DFT results

At the r2SCAN+SOC level, a Nb_Ti center in TiW₇ in P4̄m2, #115 (substitution level 1/4) (remark: doubtful: it includes the strain energy of another functional's geometry) shows an energy of substitution of 0.12 eV.

According to DFT (PBEsol), a Ge_Ga center in Hf₂Cu₂Ga in P4/mbm, #127 (substitution level 1/6) has an energy of substitution of -0.19 eV.

According to AM05, Bi substituting for Te (site 1 of 6) in HgZn2Te3 in Cm (1 in 18) (remark: doubtful: it includes the strain energy of another functional's geometry) has an energy of substitution of 1.43 eV.

According to DFT (PBEsol), a Ge_V center (12-fold site) in V₃B₂ in P4/mbm, #127 (substitution level 1/18) has an energy of substitution of 1.05 eV.

At the SevenNet-l3i5 (machine-learned potential) level, a Cd_Sb center in Sn₄SbAs₂ in I4̄2m, #121 (substitution level 1/5) shows an energy of substitution of 0.32 eV.

According to PET-OMAD-S (machine-learned potential), S substituting for Te (site 1 of 2) in Y8Bi3SbTe4 in R-3m (1 in 8) has an energy of substitution of -0.86 eV.

At the PBEsol+D3(BJ) level, an Al_Zn center (next to 2 Br and 2 Cl) in Zn₂Cl₃Br in Pmm2, #25 (substitution level 1/8) (remark: doubtful: it includes the strain energy of another functional's geometry) shows an energy of substitution of 1.22 eV.

At the DFT (r2SCAN) level, a Sb_Ga center in zinc-blende gallium(III) nitride in F4̄3m, #216 (substitution level 1/16) (remark: doubtful) shows an energy of substitution of 5.03 eV.

At the r2SCAN+rVV10 level, a Si_Ga center in CrIrGa₂ in Fm3̄m, #225 (substitution level 1/16) (remark: doubtful: it includes the strain energy of another functional's geometry) shows an energy of substitution of 0.34 eV.

At the DFT (PBEsol) level, a Sb_Si center in Cu₂CdSiS₄ in Pmn2₁, #31 (substitution level 1/4) shows an energy of substitution of 2.52 eV.

According to SCAN+rVV10, Co substituting for Cr in NaCrSe2 in P-3m1 (1 in 9) (remark: doubtful: it includes the strain energy of another functional's geometry) has an energy of substitution of 1.56 eV.

According to DFT (PBEsol), a Cd_Au center in CaPdAu in C2/m, #12 (substitution level 1/12) has an energy of substitution of 0.43 eV.

At the DFT (r2SCAN) level, a B_N center (site 3 of 3) in Ti₆CN₅ in P3̄m1, #164 (substitution level 1/20) shows an energy of substitution of 2.64 eV.

According to r2SCAN+rVV10, an In_Si center in LaCu₂GeSi in I4mm, #107 (substitution level 1/5) has an energy of substitution of 0.74 eV.

According to MACE-MPA-0+D3(BJ) (machine-learned potential), a Cl_Se center (site 3 of 4) in silicon(IV) selenide in P2₁/c, #14 (substitution level 1/32) has an energy of substitution of -0.14 eV.

According to SevenNet-l3i5 (machine-learned potential), a Se_As center (next to 2 Ga and 2 In) in InGa₃PAs₃ in P1, #1 (substitution level 1/12) has an energy of substitution of -0.53 eV.

According to r2SCAN+D3(BJ), a Bi_Te center in SnTeS₄ in Pmn2₁, #31 (substitution level 1/4) has an energy of substitution of -0.57 eV.

At the DFT (PBEsol) level, a Hf_Er center in ErAuCu₄ in F4̄3m, #216 (substitution level 1/4) shows an energy of substitution of 0.16 eV.

According to DFT (r2SCAN), a Pb_Rh center in B2 RhIn (substitution level 1/16) has an energy of substitution of 3.61 eV.

At the PET-OMat-S (machine-learned potential) level, a Mn_Cr center (site 1 of 2) in TiCrN₂ in P3̄m1, #164 (substitution level 1/12) (remark: not the ground state) shows an energy of substitution of 0.38 eV.

At the OFR2 level, a Si_Al center (site 2 of 2) in Ag₃CuAl₂ in P3m1, #156 (substitution level 1/8) (remark: doubtful: it includes the strain energy of another functional's geometry) shows an energy of substitution of 0.76 eV.

According to OFR2, an Au_Ir center in MoIr₃ in P6₃/mmc, #194 (substitution level 1/18) (remark: doubtful: it includes the strain energy of another functional's geometry) has an energy of substitution of 1.71 eV.

According to r2SCAN+SOC, a Zn_Nb center in CrB-type niobium monoboride in Cmcm, #63 (substitution level 1/14) (remark: doubtful: it includes the strain energy of another functional's geometry) has an energy of substitution of 3.28 eV.

According to optB88-vdW, a Ti_W center in WFeCo₂ in P4/mmm, #123 (substitution level 1/8) (remark: doubtful: it includes the strain energy of another functional's geometry) has an energy of substitution of -0.95 eV.

According to DFT (r2SCAN), Nb substituting for V (14-fold site) in V8W in I4/mmm (1 in 24) has an energy of substitution of 0.24 eV.

At the DFT (PBEsol) level, Se substituting for Mo in cubic perovskite BaMoO3 in Pm-3m (1 in 8) (remark: doubtful: the cell's symmetry or starting geometry may have kept it from a lower structure) shows an energy of substitution of 5.53 eV.

At the BEEF-vdW level, Fe substituting for Ni in Co2NiAg in P4/mmm (1 in 8) (remark: doubtful: it includes the strain energy of another functional's geometry) shows an energy of substitution of -0.08 eV.

At the hybrid DFT (HSE06) level, N substituting for C in Y3AlC in Pm-3m (1 in 8) (remark: doubtful: it includes the strain energy of another functional's geometry) shows an energy of substitution of -2.61 eV.

According to WC, a Se_Te center in Cd₃ZnS₃Te in R3m, #160 (substitution level 1/4) (remark: doubtful: it includes the strain energy of another functional's geometry) has an energy of substitution of -0.66 eV.

According to DFT (PBEsol), a Pb_Cu center in 2H-YCuO₂ in P6₃/mmc, #194 (substitution level 1/8) has an energy of substitution of 1.54 eV.

According to optB88-vdW, a Nb_Pb center in galena (lead sulphide) (substitution level 1/16) (remark: doubtful: it includes the strain energy of another functional's geometry) has an energy of substitution of 1.65 eV.

At the hybrid DFT (HSE06) level, an Al_In center in In₄Ga₂As₅Sb in P2, #3 (substitution level 1/8) (remark: doubtful: it includes the strain energy of another functional's geometry) shows an energy of substitution of -0.43 eV.